First-principles data

rev-vdW-DF2 predicts that Cl in place of one N atom 2.4 Å below the N-terminated ε-TaN(10-11) surface (remark: metastable, as the impurity lies over 1 eV lower away from the site) has a height of the chlorine atom over the uppermost atoms of the pristine surface of -2.31 Å, an off-site relaxation distance of chlorine of 0.11 Å, a d_min(Cl–Ta) of 2.24 Å, a d_min(Cl–N) of 2.71 Å, a Bader charge on Cl of -0.93 e and a Δr_max (host atoms) of 0.31 Å.